Computed values

We ran PBE+D3(BJ) on tetragonal BiOI in P4/nmm (+1.6% biaxial strain in the (001) plane) and found that its lowest zone-center optical phonon frequency (negative if imaginary) is 42.00 cm-1, its direction-averaged optical dielectric constant is 8.106 and its direction-averaged n(0) is 2.847.
When Ta4GeC3 in #215 (+0.5% uniaxial strain along [001]) is calculated with DFT-LDA, the lowest zone-center optical phonon frequency (negative if imaginary) is 96.45 cm-1.
When ZnGe2O5 in #63 is calculated with rigid-ion Morse (force field), the lowest zone-center optical phonon frequency (negative if imaginary) is 94.79 cm-1.
When GaAlS3 in #155 is calculated with MACE-MPA-0+D3(BJ) (machine-learned potential), the lowest zone-center optical phonon frequency (negative if imaginary) is 85.44 cm-1.
When MgSiNSb in #156 (-1% uniaxial strain along [0001]) is calculated with SevenNet-0+D3(BJ) (machine-learned potential) (remark: doubtful: it relaxed to a cell whose proportions differ from the given one's by over 8%), the lowest zone-center optical phonon frequency (negative if imaginary) is 96.63 cm-1.
When CuAu-ordered In0.5Ga0.5Sb (-1% biaxial strain in the (001) plane) is calculated with PBE+D3(BJ), the lowest zone-center optical phonon frequency (negative if imaginary) is 37.19 cm-1.
When YPtGa3 in I-4m2 is calculated with SevenNet-l3i5 (machine-learned potential), the lowest zone-center optical phonon frequency (negative if imaginary) is -43.93 cm-1.
When Ge2SiC in #25 is calculated with GGA-PBE, the lowest zone-center optical phonon frequency (negative if imaginary) is 129.3 cm-1.
When LiCoOSe in #160 (at 6 GPa) is calculated with PET-OMat-S (machine-learned potential), the lowest zone-center optical phonon frequency (negative if imaginary) is 172.8 cm-1.
When ordered Sc0.75In0.25N in #221 (-2.4% biaxial strain in the (001) plane) is calculated with GGA-PBE, the lowest zone-center optical phonon frequency (negative if imaginary) is 128.5 cm-1.
When AgIn in #12 (-3.6% biaxial strain in the (001) plane) is calculated with r2SCAN meta-GGA, the lowest zone-center optical phonon frequency (negative if imaginary) is 54.70 cm-1.
We ran PET-MAD-S 1.6 (machine-learned potential) on Ti2P4S in #187 and found that its lowest zone-center optical phonon frequency (negative if imaginary) is -309.0 cm-1.
When orthorhombic SiS2 (+0.8% biaxial strain in the (001) plane) is calculated with PBE+D3(BJ), the lowest zone-center optical phonon frequency (negative if imaginary) is 79.11 cm-1, the direction-averaged optical dielectric constant is 4.191 and the direction-averaged n(0) is 2.047.
When TiNbRh4 in #216 is calculated with MACE-MPA-0 (machine-learned potential), the lowest zone-center optical phonon frequency (negative if imaginary) is -71.42 cm-1.
We ran GGA-PBE on Cu2GaAlO4 in #10 (on the lattice of Cu2InAlO4) and found that its lowest zone-center optical phonon frequency (negative if imaginary) is 61.62 cm-1.
We ran SevenNet-l3i5 (machine-learned potential) on cubic KTaO3 (-2% biaxial strain in the (001) plane) and found that its lowest zone-center optical phonon frequency (negative if imaginary) is -154.9 cm-1.
When TiMoN2 in #123 is calculated with PET-OMat-S (machine-learned potential), the lowest zone-center optical phonon frequency (negative if imaginary) is -284.3 cm-1.
When CdI2-type SnSe2 (-1% biaxial strain in the (0001) plane) is calculated with MACE-MPA-0+D3(BJ) (machine-learned potential), the lowest zone-center optical phonon frequency (negative if imaginary) is 117.8 cm-1.
We ran SevenNet-l3i5 (machine-learned potential) on In2Al2PSb3 in #25 and found that its lowest zone-center optical phonon frequency (negative if imaginary) is 42.63 cm-1.
We ran SevenNet-l3i5 (machine-learned potential) on Cs2AuBr4 in I4/mmm and found that its lowest zone-center optical phonon frequency (negative if imaginary) is 30.65 cm-1.
When a sheet of GeS (-1.2% uniaxial strain in its plane, at right angles to a shortest lattice vector) is calculated with DFT-LDA, the lowest zone-center optical phonon frequency (negative if imaginary) is 77.64 cm-1.
We ran GGA-PBE on Zn2SSe in P-4m2 (+1.5% biaxial strain in the (110) plane, other dimensions held) and found that its lowest zone-center optical phonon frequency (negative if imaginary) is 81.41 cm-1, its direction-averaged optical dielectric constant is 6.689 and its direction-averaged n(0) is 2.586.
We ran RPBE on perovskite KNiF3 in Pm-3m (-0.8% biaxial strain in the (001) plane) (remark: doubtful) and found that its lowest zone-center optical phonon frequency (negative if imaginary) is 145.5 cm-1.
We ran SevenNet-l3i5 (machine-learned potential) on TaSi2C3 in #44 and found that its lowest zone-center optical phonon frequency (negative if imaginary) is 151.5 cm-1.